We ran HSE06 on Ti at an interstitial site in 4H-SiC (4H stacking, Q = 0 e, electron spin 1, symmetry ≈ Cs) (remark: the ground state is unsure) and found that its total spin-up minus spin-down population of the C atoms is 0.51 electrons, its total spin-up minus spin-down population of the Si atoms is 0.48 electrons and its total spin-up minus spin-down population of the Ti atoms is 1.02 electrons.